crystal & case & method & remark & reaction energy (from the separated reactants to the adsorbed products) [eV] \\
\hline
clean (0001) facet of Ru & reaction SiMe3(NHSiMe3) → SiMe3* + NHSiMe3* (SiMe3(NHSiMe3) = hexamethyldisilazane), lateral cell area: 1.01 nm² & optB88-vdW//r²SCAN+rVV10 & not checked against measurements & -1.53 \\